Formula; Method; Remark; Δ_rG (298 K, 1 bar) [kJ mol⁻¹]; Δ_rG (500 K, 1 bar) [kJ mol⁻¹]; Δ_rG (700 K, 1 bar) [kJ mol⁻¹]
gas-phase reaction [ZnMeCl]2 → 2 ZnMeCl; ωB97M-V//PBE0-D3(BJ); not checked against measurements; 27; -3; -32
gas-phase reaction GaH2Me → GaH + CH4; ωB97M-V//PBE0-D3(BJ); not checked against measurements; 11; -12; -33